Within PBEsol, the (0001) facet of Au3Cu3Ga (P63/m, No. 176) (4.5 Å thick layer) is found to have a work function of 5.0 eV.
Neutral V(La) in LaTa2Ru3 (P4/mmm, No. 123) (simulation box of 24 atoms) was studied in PBEsol, where its density of states within about 0.4 eV of the Fermi level equals 0.622 states/eV per atom.
Within HSE06, Mo(Sn) in Au5Sn (R32, No. 155) (1 out of 4) (remark: doubtful: a missing or small moment may come from starting with too little spin, or none) is found to have a density of states within about 0.4 eV of the Fermi level of 0.329 states/eV per atom.
Within PBEsol, a (110)-oriented film of CoPt5 (slab thickness ca. 8 Å, Miller indices {100} in the underlying cubic lattice, Fe substitution at the outermost Co positions) is found to have a density of states within about 0.2 eV of the Fermi level of 1.355 states/eV per atom, a spin polarisation near the Fermi level of -10.37 % and a largest spin moment on one atom of 3.185 μB.
Within TASK, RaWF6 (R-3m, No. 166) is found to have a theoretical widest gap near the Fermi level of 5.846 eV and a theoretical gap between filled and empty levels of 0.731 eV.
Neutral V(S) (site 2 of 2) in Y8C3NS4 (R-3m, No. 166) (simulation box of 32 atoms) was studied in HSE03, where its density of states within about 0.4 eV of the Fermi level equals 0.187 states/eV per atom.
Within PET-OMAD-S (machine-learned potential), a neutral Ca vacancy in CaLaPd2As2 (P-3m1) (24-atom cell, from the pure elements) is found to have a defect formation energy of 4.2 eV.
BaYMn4P4 (P4/mmm, No. 123) was studied in HSE06, where its density of states within about 0.4 eV of the Fermi level equals 0.375 states/eV per atom, its spin polarisation near the Fermi level equals -19.37 % and its largest spin moment on one atom equals 3.542 μB.
Ta(V) in MgV2Ga4 (I4/mmm, No. 139) (1 out of 8) was studied in PBEsol (remark: doubtful: the cells may be in different spin or electronic states, so their differences needn't come from the stated change), where its density of states within about 0.4 eV of the Fermi level equals 0.484 states/eV per atom.
Within r2SCAN+rVV10, a neutral Hf vacancy (next to 3 C and 3 N) in CrHfCN (P3m1) (48-atom cell, from the pure elements) (remark: doubtful: it includes the strain energy of another functional's geometry) is found to have a defect formation energy of 7.0 eV.
The (11-20) facet of La2SbSe (R-3m, No. 166) (11.1 Å thick layer) was studied in HSE06, where its work function equals 2.8 eV.
BaSrCd3Hg (R3m, No. 160) was studied in PBEsol, where its theoretical band gap equals 0.0 eV.
NbAu (P4/mmm, No. 123) was studied in mBEEF, where its theoretical band gap equals 0.0 eV.
Al2Zr2TeSe (P4mm, No. 99) was studied in SCAN+rVV10, where its theoretical band gap equals 0.0 eV.
Within PBEsol, neutral H(i) in WMo (P4/nmm, No. 129) (W-rich limit, 32-atom supercell) is found to have a defect formation energy of 0.6 eV.
Within r2SCAN+D3(BJ)-ATM, the (010) facet of CaMg5Ag2 (Immm, No. 71) (4.3 Å thick layer) is found to have a work function of 3.3 eV.
Within r2SCAN+SOC, Sn(Ta) (site 2 of 2) in Ta3Ti2VC6 (P-1, No. 2) (1 out of 6) is found to have a density of states within about 0.4 eV of the Fermi level of 0.381 states/eV per atom.
Within PBEsol, the (0001) facet of NbMo6 (R-3m, No. 166) (6.4 Å thick layer) is found to have a work function of 4.0 eV.
Within PBEsol, Br(S) (site 1 of 2) in Ag2Ga2S3Te (C2, No. 5) (1 out of 12) is found to have a theoretical widest gap near the Fermi level of 0.575 eV and a theoretical gap between filled and empty levels of 0.000 eV.
The (100) facet of ThRuSi3 (I4mm, No. 107) (8.4 Å thick layer) was studied in r2SCAN+SOC, where its work function equals 4.0 eV.
The (110) facet of zirconium orthogermanate (I41/amd, No. 141) (11.9 Å thick layer) was studied in AM05 (remark: doubtful: it includes the strain energy of another functional's geometry), where its surface energy equals 1.1 J/m².
Within r2SCAN, Rb2K4Tl2SeCl7 (P1, No. 1) (widely separated impurity pair) is found to have an interaction energy of the pair (negative for attraction) of -1.659 eV.
Within PBEsol, a (110)-oriented film of La4Sc (slab thickness ca. 8 Å, Miller indices {100} in the underlying cubic lattice, Lu substitution at the outermost La positions) is found to have a work function of 2.9 eV.
A (10-10) film of LiTl2TiCl6 (about 12 Å thick (on the ordered crystal's own axes), with I for the outermost Cl) was studied in PBEsol, where its largest spin moment on one atom equals 0.805 μB.